First-principles data

Task: estimate the r2SCAN+rVV10 result for Y₄BiP₂ in Cmcm, orthorhombic.
Answer: formation energy per atom -1.43 eV atom⁻¹

Task: estimate the r2SCAN result for CaNi₆Al₁₂ in R3̄m, rhombohedral.
Answer: formation energy per atom -0.45 eV atom⁻¹